fluorinated bixbyite In$_2$O$_3$(111) with 3.4 F/nm², ligand transfer F* + SiCl2(CH3)2 → Cl* + SiFCl(CH3)2, which hands Cl to a top In atom (originally bonded to 3 O and 3 F), 1.78 nm² cell | r²SCAN+rVV10 | Bader charge on the reacting In atom in the transition state: 2.01 e | Bader charge on the reacting F atom in the transition state: -0.85 e | Bader charge on the reacting Si atom in the transition state: 2.95 e | Bader charge on the reacting Cl atom in the transition state: -0.69 e
clean (110) InP, reaction AsH2C(CH3)3(g) → AsHC(CH3)3* + H* (dissociative adsorption; AsHC(CH3)3 goes to the In atom and H to the P atom) at two top atoms that surface each other across a trough (bare In and bare P), 1.47 nm² cell | r²SCAN+rVV10 (remark: charges from the smooth valence density) | net Bader charge of the reacting In at the TS: 0.86 e | net Bader charge of the reacting P at the TS: -0.71 e | net Bader charge of the reacting As at the TS: 0.26 e | net Bader charge of the reacting H at the TS: 0.02 e